## hexagonal Cr$_{2}$(TeO$_{3}$)$_{3}$ in P6$_{3}$/m, #176
r2SCAN results
shear modulus: 22 GPa
modulus of elasticity: 58 GPa

## sulvanite Cu$_{3}$NbS$_{4}$ in P$\bar{4}$3m, #215, neutral vacancy on the niobium sublattice
r2SCAN+rVV10 results
net magnetic moment of the vacancy supercell relative to the pristine supercell: 1 μB

## Nb2CoOsSn2 in I-42d, (103) surface, no spin
PBEsol results
E$_{surf}$: 2.15 J m⁻²

## SiN in Cmc21
HSE06 results
formation enthalpy: -0.90 eV atom⁻¹